copper gallium oxide (CuGaO₂) (R3m), +3% (0001) biaxial strain by LDA+U -> density of electronic states g(E) within roughly 0.2 eV on either side of the Fermi level 0.297 states/eV per atom, Fermi-surface average of vF 1.973 10⁵ m/s
Ta₄NbC₅ (I4/mmm) by TPSS -> density of electronic states g(E) within roughly 0.2 eV on either side of the Fermi level 0.322 states/eV per atom
WMoCSi (P3m1), +2% (0001) biaxial strain by DFT-PBEsol -> density of electronic states g(E) within roughly 0.2 eV on either side of the Fermi level 0.344 states/eV per atom, Fermi-surface average of vF 4.299 10⁵ m/s, energy relative to the unstrained structure 14.22 meV atom⁻¹, mean in-plane stress σ∥ (positive = tensile) 9.046 GPa
Be₅Sc (P6/mmm), -0.5% (0001) biaxial strain by DFT-r2SCAN -> density of electronic states g(E) within roughly 0.2 eV on either side of the Fermi level 0.259 states/eV per atom, energy relative to the unstrained structure 0.508 meV atom⁻¹, mean in-plane stress σ∥ (positive = tensile) -1.373 GPa
TaMoN₂ (P-3m1), -1.6% (10-10) biaxial strain by DFT-PBEsol -> density of electronic states g(E) within roughly 0.2 eV on either side of the Fermi level 0.375 states/eV per atom, Fermi-surface average of vF 6.242 10⁵ m/s, energy relative to the unstrained structure 12.96 meV atom⁻¹, mean in-plane stress σ∥ (positive = tensile) -12.22 GPa
TaNbNi₂Al₄ (Cm) by LAK -> density of electronic states g(E) within roughly 0.2 eV on either side of the Fermi level 0.706 states/eV per atom
InB₃P₄ (R3m) by TPSS -> density of electronic states g(E) within roughly 0.2 eV on either side of the Fermi level 0.199 states/eV per atom
rock-salt CdTe (Fm-3m), on the lattice of HgTe by DFT-PBEsol -> density of electronic states g(E) within roughly 0.2 eV on either side of the Fermi level 0.438 states/eV per atom, Fermi-surface average of vF 5.795 10⁵ m/s, isotropic shear modulus μ (Hill approximation) 21.07 GPa, polycrystalline Young's modulus (Hill) 56.19 GPa, elastic stiffness constant C11 101.9 GPa, elastic stiffness constant C12 33.30 GPa; vs measured: unstrained CdTe (F-43m): shear modulus = 14.2 GPa; unstrained CdTe (zincblende, F-43m): Young's modulus = 37 GPa
Si4GeC3 (P-43m) by MS2 (remark: doubtful) -> density of electronic states g(E) within roughly 0.2 eV on either side of the Fermi level 0.091 states/eV per atom
NbCrN (P4/nmm), -1% biaxial strain in the (001) plane by rev-vdW-DF2 -> density of electronic states g(E) within roughly 0.2 eV on either side of the Fermi level 0.378 states/eV per atom, energy relative to the unstrained structure 5.121 meV atom⁻¹, mean in-plane stress σ∥ (positive = tensile) -7.486 GPa
BaIn₄Sn₃ (P4/mmm) by SCAN -> density of electronic states g(E) within roughly 0.2 eV on either side of the Fermi level 0.540 states/eV per atom
MgCu2-type ZrZn₂ by RPBE -> density of electronic states g(E) within roughly 0.2 eV on either side of the Fermi level 1.270 states/eV per atom
cubic lutetium dihydride by DFT (LDA) -> density of electronic states g(E) within roughly 0.2 eV on either side of the Fermi level 0.190 states/eV per atom, Fermi-surface average of vF 7.180 10⁵ m/s
LiHg₂Si₂ (P4/mbm) by DFT-PBE -> density of electronic states g(E) within roughly 0.2 eV on either side of the Fermi level 0.400 states/eV per atom
hafnium ditelluride (HfTe₂) (P-3m1) by optB88-vdW -> density of electronic states g(E) within roughly 0.2 eV on either side of the Fermi level 0.195 states/eV per atom, Fermi-surface average of vF 3.745 10⁵ m/s
A15 trimolybdenum silicide (Pm-3n) by DFT-PBEsol -> density of electronic states g(E) within roughly 0.2 eV on either side of the Fermi level 0.490 states/eV per atom